{"compound": "CdHgBr₄", "space_group": "P-4m2", "method": "PBE+D3", "remark": "doubtful: it includes the strain energy of another functional's geometry", "formation energy [eV/atom]": -0.8}
{"compound": "V₃Mn₃Sn₂", "space_group": "Pm", "system": "uniaxial strain ∥ [010]: -2%", "method": "DFT (PBEsol)", "net magnetic moment [μB/atom]": 0.4}